{"formula": "Y3Sc2In2N7", "sg": "I4/mmm, #139", "xc": "PET-OMat-S+D3(BJ) (machine-learned potential)", "heat of formation [eV atom⁻¹]": -1.4}
{"formula": "TaW3Se8", "sg": "Pmm2, #25", "xc": "rev-vdW-DF2", "heat of formation [eV atom⁻¹]": -0.6}
{"formula": "BaTeCl", "sg": "C2/m, #12", "xc": "r²SCAN+rVV10", "remark": "doubtful: it includes the strain energy of another functional's geometry", "heat of formation [eV atom⁻¹]": -2.2}
{"formula": "BiSe2", "sg": "R-3m", "xc": "HSE06+D3(BJ)", "heat of formation [eV atom⁻¹]": -0.1}
{"formula": "AgZnTaO4", "sg": "I-4", "xc": "RPA@r²SCAN", "heat of formation [eV atom⁻¹]": -1.9}
{"formula": "Sr2Mg2SiGe", "sg": "P21/m, #11", "xc": "DFT-PBEsol", "heat of formation [eV atom⁻¹]": -0.5}
{"formula": "In5GaSe8", "sg": "I-4, #82", "xc": "MACE-MPA-0 (machine-learned potential)", "heat of formation [eV atom⁻¹]": -0.5}
{"formula": "Y4CuO7", "sg": "C2/m, #12", "xc": "DFT (r2SCAN)", "heat of formation [eV atom⁻¹]": -3.3}
{"formula": "La4AsSe7", "sg": "P-4m2, #115", "xc": "DFT-PBEsol", "heat of formation [eV atom⁻¹]": -1.7}
{"formula": "ReSSe", "sg": "Cm", "xc": "BEEF-vdW", "remark": "doubtful: it includes the strain energy of another functional's geometry", "heat of formation [eV atom⁻¹]": -0.2}
{"formula": "HfNb3Si2Ge2", "sg": "Pm, #6", "xc": "DFT (r2SCAN)", "heat of formation [eV atom⁻¹]": -0.5}
{"formula": "YCo2As2", "sg": "I4/mmm", "xc": "PET-OMat-S (machine-learned potential)", "heat of formation [eV atom⁻¹]": -0.7}
{"formula": "RbNa2Bi", "sg": "Pmmn, #59", "xc": "DFT-PBEsol", "heat of formation [eV atom⁻¹]": -0.4}
{"formula": "Ca2HfTiO6", "sg": "P4/mcc", "xc": "DFT-PBEsol", "heat of formation [eV atom⁻¹]": -3.3}
{"formula": "AlCuS2", "sg": "R-3m, #166", "xc": "RPA@r²SCAN", "heat of formation [eV atom⁻¹]": -1.0}
{"formula": "NiAuSn8", "sg": "C222, #21", "xc": "DFT (LDA)", "remark": "doubtful: it includes the strain energy of another functional's geometry", "heat of formation [eV atom⁻¹]": -0.1}
{"formula": "MgZrTe2", "sg": "P63/mmc", "xc": "mBEEF", "heat of formation [eV atom⁻¹]": -0.9}
{"formula": "CH7Al3O", "sg": "P-1, #2", "xc": "DFT (LDA)", "remark": "doubtful: it includes the strain energy of another functional's geometry", "heat of formation [eV atom⁻¹]": 0.1}
{"formula": "AgCdSbS4", "sg": "C2, #5", "case": "ordered C2 structure", "xc": "DFT (r2SCAN)", "heat of formation [eV atom⁻¹]": -0.2}
{"formula": "Ti2PtNiSi2", "sg": "R3m", "xc": "PET-OMat-S (machine-learned potential)", "heat of formation [eV atom⁻¹]": -0.8}
{"formula": "SbAlI6", "sg": "C2/m, #12", "xc": "r²SCAN+rVV10", "remark": "doubtful: it includes the strain energy of another functional's geometry", "heat of formation [eV atom⁻¹]": -0.8}
{"formula": "FeZn6", "sg": "Fm-3m, #225", "xc": "MACE-MPA-0 (machine-learned potential)", "heat of formation [eV atom⁻¹]": 0.0}
{"formula": "MgAg2SiS2TeSe", "sg": "Cc", "xc": "PET-OMat-S (machine-learned potential)", "heat of formation [eV atom⁻¹]": -0.4}
{"formula": "HgSn4Se5", "sg": "R-3m, #166", "xc": "DFT (r2SCAN)", "heat of formation [eV atom⁻¹]": -0.3}